When the aqueous equilibrium [In(C2O4)(H2O)4]⁺ ⇌ [In(C2O4)(OH)(H2O)3] + H⁺ (ligand, in any protonation state: oxalate) is calculated with ωB97M-V/SMD//B3LYP-D4 with no outer waters and a literature proton hydration energy (remark: this method missed its lab check; the method's mean absolute error on like measurements is 4.1 log units), the pK_a at 25 °C is -0.5 and the standard Gibbs free energy of reaction at 25 °C is -3.0 kJ/mol.